Calculated properties

r2SCAN meta-GGA predicts that hexagonal Sr7Ca2 (space group P-62m) has a Bader partial charge averaged over Sr sites of 0.29 e and a Bader partial charge averaged over Ca sites of -0.93 e.
r2SCAN+U gives orthorhombic CoFeF4 (space group Pnc2) a Bader partial charge averaged over Co sites of 1.56 e, a Bader partial charge averaged over Fe sites of 1.61 e and a Bader partial charge averaged over F sites of -0.79 e.
r2SCAN+rVV10 gives monoclinic La4PtPTe2 (space group P2/m) a Bader partial charge averaged over La sites of 1.59 e, a Bader partial charge averaged over Pt sites of -1.89 e, a Bader partial charge averaged over P sites of -1.83 e and a Bader partial charge averaged over Te sites of -1.32 e.
r2SCAN+rVV10 predicts that monoclinic TlGeVTe3 (space group P21/m) has a Bader partial charge averaged over Tl sites of 0.50 e, a Bader partial charge averaged over Ge sites of 0.27 e, a Bader partial charge averaged over V sites of 1.16 e and a Bader partial charge averaged over Te sites of -0.64 e.
r2SCAN meta-GGA gives hexagonal Pd6Sb2P (space group P-62m) a Bader partial charge averaged over Pd sites of -0.14 e, a Bader partial charge averaged over Sb sites of 0.44 e and a Bader partial charge averaged over P sites of -0.05 e.
r2SCAN+rVV10 gives tetragonal CdSb2 (space group P43212) a Bader partial charge averaged over Cd sites of 0.33 e and a Bader partial charge averaged over Sb sites of -0.16 e.
r2SCAN meta-GGA predicts that orthorhombic Sc3AgAl (space group Cmcm) has a Bader partial charge averaged over Sc sites of 1.18 e, a Bader partial charge averaged over Ag sites of -1.64 e and a Bader partial charge averaged over Al sites of -1.62 e.
r2SCAN meta-GGA predicts that Co3Ni2Pt2 (space group C2/m) has a Bader partial charge averaged over Co sites of 0.37 e, a Bader partial charge averaged over Ni sites of 0.19 e and a Bader partial charge averaged over Pt sites of -0.74 e.
r2SCAN meta-GGA gives La2MoTe3O12 (space group Pnma) a Bader partial charge averaged over La sites of 2.29 e, a Bader partial charge averaged over Mo sites of 2.70 e, a Bader partial charge averaged over Te sites of 2.36 e and a Bader partial charge averaged over O sites of -1.20 e.
r2SCAN+U predicts that rhombohedral CsNi(SeO4)2 (space group R-3) has a Bader partial charge averaged over Cs sites of 0.92 e, a Bader partial charge averaged over Ni sites of 1.59 e, a Bader partial charge averaged over Se sites of 2.95 e and a Bader partial charge averaged over O sites of -1.05 e.
r2SCAN meta-GGA predicts that PdSi2P3 (space group Imm2) has a Bader partial charge averaged over Pd sites of -0.13 e, a Bader partial charge averaged over Si sites of 2.06 e and a Bader partial charge averaged over P sites of -1.33 e.
r2SCAN+U predicts that CuFe5(PO4)6 (space group R3) has a Bader partial charge averaged over Cu sites of 1.58 e, a Bader partial charge averaged over Fe sites of 2.05 e, a Bader partial charge averaged over P sites of 3.90 e and a Bader partial charge averaged over O sites of -1.47 e.
r2SCAN meta-GGA predicts that La3Pt2Sn3 (space group Cmcm) has a Bader partial charge averaged over La sites of 1.49 e, a Bader partial charge averaged over Pt sites of -1.55 e and a Bader partial charge averaged over Sn sites of -0.46 e.
r2SCAN+rVV10 gives orthorhombic PuTeO5 (space group Pbcm) a Bader partial charge averaged over Pu sites of 2.78 e, a Bader partial charge averaged over Te sites of 2.49 e and a Bader partial charge averaged over O sites of -1.05 e.
r2SCAN+U+rVV10 gives triclinic TlCoFe2Br8 (space group P1) a Bader partial charge averaged over Tl sites of 0.73 e, a Bader partial charge averaged over Co sites of 1.14 e, a Bader partial charge averaged over Fe sites of 1.31 e and a Bader partial charge averaged over Br sites of -0.56 e.
r2SCAN+rVV10 predicts that monoclinic Ba2CaAs2 (space group P21/c) has a Bader partial charge averaged over Ba sites of 1.30 e, a Bader partial charge averaged over Ca sites of 1.35 e and a Bader partial charge averaged over As sites of -1.98 e.